First-principles data

wurtzite GaN in P63mc, B on Ga's site next to interstitial N, charge +2, Cs symmetry, local vibrational mode: the 4th highest of 11
functional: r2SCAN
KE(defect N)/KE(mode): 0.59
fraction of the mode's kinetic energy on an N atom 1.40 Å from the defect N (larger fraction of 2 such atoms): 0.19
fraction of the mode's kinetic energy on an N atom 1.40 Å from the defect N (smaller fraction of 2 such atoms): 0.19
inclination to the c axis of the motion of the nitrogen atom in the defect: 90 degrees